DFT results

1. trigonal ordered Mg0.25Cd0.75S0.25Se0.75 in #156, (0001) biaxial strain, ε = -1.5%: HSE cell length a 4.207 angstrom, cell parameter along the c axis 14.08 angstrom, density 4.851 g cm⁻³, nearest-neighbor distance averaged over all atoms 2.577 angstrom, shortest center-to-vertex distance in the S coordination polyhedron 2.545 angstrom, maximum first-shell bond length around sulfur 2.563 angstrom
2. monoclinic Sc2 Si2 V1 in #12: GGA-PBE cell length a 10.97 angstrom, length of lattice vector b 3.822 angstrom, cell parameter along the c axis 9.690 angstrom, conventional unit-cell parameter β 119.5 °